| Compound | Space group | System | Theory | Heat of formation [eV/atom] | observed |
|---|---|---|---|---|---|
| Al7C | R-3, rhombohedral | - | r2SCAN meta-GGA | 0.1 | - |
| Sr2NiGa5Si | Cmcm, orthorhombic | - | DFT (PBEsol) | -0.5 | - |
| Ca2AuO3 | Pmmm, orthorhombic | spin polarisation off | r2SCAN meta-GGA | -2.2 | - |
| Sb2SiSe7 | P1, triclinic | - | r2SCAN+rVV10 | -0.3 | - |
| Sc3NbFe6Al2 | Cm, monoclinic | - | DFT (PBEsol) | -0.3 | - |
| AuAlSi2 | P3m1, trigonal | - | r2SCAN meta-GGA | -0.2 | - |
| MnTiTe2 | Pmmn, orthorhombic | - | r2SCAN+rVV10 | -0.7 | - |
| CoAu2Te5 | P-6m2 | - | r2SCAN+rVV10 | 0.0 | - |
| Cu2RuO6 | P21/m, monoclinic | - | r2SCAN meta-GGA | -0.7 | - |
| NaAgF4 | I4/mcm, tetragonal | - | r2SCAN meta-GGA | -1.9 | - |
| CON2S2 | C2/c, monoclinic | - | HSE06+D3 | 0.1 | - |
| Y2ZnNiSe5 | C2/m, monoclinic | - | r2SCAN+rVV10 | -1.4 | - |
| ScW | Cmmm, orthorhombic | - | r2SCAN meta-GGA | 0.3 | - |
| Li2Cr2B4O9(OH)3 | P1, triclinic | - | r2SCAN+U | -2.2 | - |
| N2O5 | P63/mmc | - | r2SCAN+rVV10 | -0.1 | N2O5 (solid): formation enthalpy = -43.1 kJ/mol (crystalline solid, ionic NO2+ NO3-) |
| Au2Hf2O5 | P21/c | - | r2SCAN+rVV10 | -2.5 | - |